Simulation summary

crystal	space group	case	theory	remark	result
Cd2HgSe3	P3m1	-	DFT (r2SCAN)	-	average volume per atom 29 Å³ per atom
CdIn2Se4	Aem2	-	MACE-MPA-0 (machine-learned potential)	-	enthalpy of formation -0.6 eV atom⁻¹
W2S3Se	-	2D form	HSE06@PBE	doubtful	electron affinity 3.1 eV
InGa6Sb7	R3m	-2% uniaxial strain along [11-20]	PET-OMAD-S (machine-learned potential)	-	average volume per atom 29 Å³ per atom